Within DFT (LDA), Al12GeP7As2Sb2 (P1) (middle pair) (remark: doubtful: it includes the strain energy of another functional's geometry) is found to have an interaction energy of the pair (negative for attraction) of 0.114 eV.
Within DFT-HSE06, the (11-20) surface of Sc4Ag2ZnGa (R-3m) (4.7 Å film) (remark: doubtful: it includes the strain energy of another functional's geometry) is found to have a surface energy of 1.33 J/m².
PdSrP (P6̄m2) was studied in DFT-PBEsol, where its density of states within about 0.2 eV of the Fermi level equals 0.464 states/eV per atom, its mean Fermi velocity equals 5.828 10⁵ m/s, its shear modulus (Hill average) equals 35.33 GPa, its Young's modulus (Hill average) equals 92.80 GPa, its elastic constant C11 equals 160.2 GPa and its elastic constant C12 equals 93.71 GPa.
Within DFT-PBEsol, Cr₃Mn₅W₄Ge₂Si₂ (Fmm2) is found to have a formation energy of -0.12 eV per atom.
B_Ge in Ag₂GeSeTe₂ (Cm) (on 1 of 6 sublattice sites) was studied in DFT (LDA) (remark: doubtful: it includes the strain energy of another functional's geometry), where its substitution energy equals 0.90 eV.
Within HSEsol, a Ca₂BaBr₆(112̄0) slab (P3̄1m) (11.0 Å thick layer) is found to have a calculated band gap of 5.44 eV.
Within DFT-r2SCAN, Snᵢ× in Sn₃Rh₄Sb (Pm) (32-atom supercell) is found to have a largest shift of a host atom of 2.345 Å.
A sheet of Mo2S2SeTe (C2/m) (2 layers) was studied in TASK, where its ionization energy equals 5.63 eV.
Within DFT-HSE06, Zr₄Hf₄C₄N (C2/m) is found to have an energy of mixing from Hf8C4N and Zr8C4N in the R-3m structure of -1.958 meV/atom.
Sn_Ga (next to 8 Ga and 4 Hf) in Ga₅HfMg₂ (C2/m) (on 1 of 20 sublattice sites) was studied in DFT-r2SCAN (remark: doubtful), where its substitution energy equals 0.80 eV.
A (100)-oriented slab of CrNa₃O₄ (film thickness ~10 Å, plane indexed on the ordered lattice, S replacing the outermost O atoms) was studied in DFT-HSE06, where its ionization energy equals 5.75 eV.
Within PBEsol+DMFT, the (010) surface of VNiGe (Pnma) (3.6 Å film) is found to have a largest lasting moment of a d shell in the paramagnet of 0.516 μB, a largest instantaneous moment of a d shell of 1.975 μB and a mass enhancement of the quasiparticles of 1.431.
Within HISS, a Sr₃SSe₂(112̄0) slab (P3̄m1) (6.5 Å thick layer) is found to have an ionization energy of 4.51 eV.
a CdTlRbSe₂(010) slab (C2/m) (8.8 Å thick layer) was studied in DFT-PBEsol, where its surface energy equals 0.29 J/m².
an AlFe₂Si(110) slab (P4/mmm) (11.8 Å thick layer) was studied in DFT (LDA), where its magnetic moment equals 0.28 μB per atom.
AgScSrSSe₂ (Cmcm) was studied in PET-OMat-S (machine-learned potential) (remark: without LO-TO splitting), where its highest zone-center phonon equals 272 cm⁻¹.